Calculated properties

When antipolar Pbca Hf$_{0.5}$Zr$_{0.5}$O$_{2}$ co-doped with 6.25% Al and 6.25% Ga on the cation sublattice and charge-compensated by 3.12% vacancies on the O sublattice (stress-free, one quasi-random Hf14Zr14Al2Ga2O62 cell) is calculated with r2SCAN (remark: not checked against measurements), the short lattice constant of the pseudocubic cell is 5.025 Å, the second-longest pseudocubic lattice parameter is 5.055 Å and the longest pseudocubic axis is 5.185 Å.
We ran r2SCAN on tetragonal (P42/nmc) ZrO2 with Si on 12.5% of the cation sites, with the dopants filling adjacent cation planes in turn, normal to the polar phase's a axis (stress-free, Zr28Si4O64 cell) (remark: the same calculation in r2SCAN+rVV10 missed its lab check; the tetragonal cell is distorted, and is tetragonal only on average) and found that its ε$_{r}$^S (static, mean) is 29.1, its smallest principal component of the clamped static dielectric tensor is 19.0, its middle eigenvalue of the static dielectric tensor at fixed strain is 32.8 and its largest principal low-frequency dielectric constant, clamped (fixed strain) is 35.6.
We ran r²SCAN+rVV10 on a free-standing wurtzite (P6_3mc) ZnO(0001) slab with 2 cation layers (bare, faces named by its polarization as cut) (remark: not checked against measurements; the film left that phase as it relaxed, and what it became depends on the search; the k-mesh can miss a band edge) and found that its ionisation energy E$_{I}$ on the P+ side is 5.29 eV, its ionisation potential at the negatively polarised face is 5.31 eV, its P+ surface electron affinity is 3.45 eV, its electron affinity E$_{vac}$ − E$_{C}$ on the side with negative bound polarization charge is 3.46 eV and its computed E$_{g}$ (counting any surface states) is 1.84 eV.
We ran LAK on r²SCAN geometries on an O atom (bonded to 1 In and 2 Ga; 2.81 Å from the defect) at an O vacancy holding one H (charge -1; as H on metal; the missing O was bonded to 2 Ga and 1 Zn; nearest metals Ga at 1.8 Å, Ga at 1.9 Å, Zn at 2.4 Å, Zn at 3.1 Å and Zn at 3.3 Å) in amorphous InGaZnO4 of low density (5.24 g/cm³) (remark: such values missed their lab check; a learned potential made the glass; metals trap two of the electrons, and in HSE06 such forms are almost never as stable as charge +1) and found that its ¹⁷O quadrupole coupling C_Q (eQV_zz/h) is 6.50 MHz.
We ran r²SCAN+rVV10//rev-vdW-DF2 on CH$_{3}$OH* → CH$_{3}$O* + H* on the Al-terminated θ-CuAl$_{2}$(001) surface (remark: not checked against measurements) and found that its Δ$_{r}$E for separately adsorbed species is -1.02 eV.
We ran a collision-limit estimate on CCSD(T)//PBE0-D3(BJ) on the gas-phase reaction SiMe3Et → SiMe3 + Et (remark: not checked against measurements) and found that its upper limit of log10 k∞ (k∞ in s⁻¹) at 200 °C is -20.9, its upper limit of log10 k∞ (k∞ in s⁻¹) at 300 °C is -13.8 and its upper limit of log10 k∞ (k∞ in s⁻¹) at 400 °C is -8.9.
We ran optB88-vdW on rev-vdW-DF2 geometries on an ordered monolayer of the phosphonic acid C12H27O3P (R-PO(OH)2 → RPO3H* + ½ H2, R = dodecyl) on clean (100) facet of TiN (3.74 molecules per nm², 1 per cell) (remark: this kind of calculation missed its lab check; such changes were mostly too negative; noisy by about 0.05 eV) and found that its work function shift relative to the uncoated surface is 0.51 eV.
We ran ωB97M-V//ωB97X-D3(BJ) on the reaction ZnH(OH)(g) + e⁻ → Zn(OH)(g) + H⁻(g) (remark: not checked against measurements) and found that its thermodynamic threshold energy at 0 K is 2.74 eV.
We ran PBEsol ΔSCF on r²SCAN geometries on the mean line of the regular Ti atoms inside the electrode in a stack of TiN(001)/a-Ta$_{2}$O$_{5}$/TiN(001) stack with 5.2 extra O atoms per nm² (remark: one small model of the interface) and found that its binding energy of the titanium 2p3/2 core level from the Fermi energy, calibrated using one experimental line is 455.50 eV.
When the gas-phase dissociation MoCl3(NCMe)2⁻ (in loosely held pieces) → MoCl2(NCMe)2⁻ + Cl (NCMe: acetonitrile) is calculated with ωB97M-V//ωB97X-D3(BJ) (remark: not checked against measurements; a ground state's spin is unsure), the D(0 K) is 5.07 eV.
When an individual H$_{2}$O molecule on an unsupported, one-atom-thick h-BN membrane perforated by removing one six-atom ring, with each of the 6 rim atoms bonded to one hydrogen atom (at the transition state for passing through) is calculated with r²SCAN+rVV10, the pore expansion (mean in-plane displacement of the nearest atoms away from the guest) is -0.01 Å, the largest sheet-atom displacement is 1.51 Å, the ΔE$_{def}$ of the membrane is 0.56 eV and the M$_{tot}$ (spin) is 0.00 μ_B.
We ran optB88-vdW//rev-vdW-DF2 on the reaction Al(N(CH3)2)(CH3)2* → Al(CH3)2* + N(CH3)2* on Mo(321) (remark: the same calculation in rev-vdW-DF2 missed its lab check) and found that its E$_{TS}$ − E$_{IS}$, with the adsorbed reactant as initial state is 0.12 eV and its transition-state energy referenced to the vapor-phase reactant is -2.85 eV.
We ran HSE06 on P on O's site in bixbyite In2O3 in Ia-3 (net spin 1 μB at charge +4 and 0 μB at charge +3) (remark: it has rearranged away from the named sites; one charge is never the lowest (negative U); one vibration describes it poorly; such values missed their lab check) and found that its Huang-Rhys parameter for charge state +4, from the relaxed geometry of charge state +3 is 48, its effective mode energy in charge state +4, one-dimensional +4/+3 configuration coordinate is 20 meV, its Huang-Rhys parameter for charge state +3, from the relaxed geometry of charge state +4 is 42, its effective mode energy in charge state +3, one-dimensional +4/+3 configuration coordinate is 14 meV and its emission FWHM at 0 K for electron capture in charge state +4 is 0.31 eV.
When gallium-doped wurtzite ZnO (4.17% of the cation sites) with 2.08% compensating cation vacancies (stress-free, one quasi-random Zn45Ga2O48 cell) is calculated with LDA (remark: the same calculation in HSE06 missed its lab check), the computed E$_{g}$ (counting any defect levels) is 0.72 eV.
We ran PBEsol ΔSCF on r²SCAN+rVV10 geometries on a surface O atom (bonded to 3 Hf, and to Hf of the adsorbate; 1.2 Å below the adsorbate-free surface's top heavy atom) beside the adsorbed product of the step O-H* + Hf(OtBu)4 → O-Hf(OtBu)3* + tBuOH on monoclinic HfO$_{2}$($\bar{1}$11) hydroxylated to 2.3 bridged and 2.3 terminal OH groups/nm² (coverage 0.76 per nm²) (remark: its lab check passed, but had no case like this; the product may have lower forms) and found that its BE(O 1s) relative to E$_{vac}$ of the surface prior to adsorption (single-line experimental calibration) is 535.39 eV and its O 1s BE shift from the substrate signal is 0.04 eV.
We ran ωB97X-D3(BJ) on gaseous GeMeBr3⁻ (doublet, anion of: tribromo(methyl)germane) and found that its θ$_{max}$(Br–Ge–C) is 100 degrees.